Compound & Symmetry & Functional & Result \\
\hline
tetragonal MnFe5Ni6 & P4/mmm & MACE-MPA-0 (machine-learned potential) & C44 117.0 GPa \\
trigonal TiTa3Co8 & P3m1 & DFT (LDA) & lattice parameter a 4.642 Å; c lattice constant 7.572 Å; mass per unit volume 12.48 g/cm3; mean nearest-neighbour (NN) spacing 2.438 Å; min. Co–1NN distance 2.300 Å; distance from cobalt to the furthest atom in its first coordination sphere 2.343 Å \\